GGA-PBEsol gives Na2YSbTe4 (P2/m) a cell volume per atom of 30.8 Å^3/atom. GFN1-xTB (tight binding) predicts that orthorhombic B2NP (Pmn21) has a cell volume per atom of 8.8 Å^3/atom. r²SCAN gives Ca6Ni2PdIn3 (Cmmm) a cell volume per atom of 24.2 Å^3/atom. PET-OMat-S (machine-learned potential) gives rhombohedral Be3MgSeTe3 (R3m) (uniaxial strain ε = -1.6% along [0001]) a cell volume per atom of 23.7 Å^3/atom.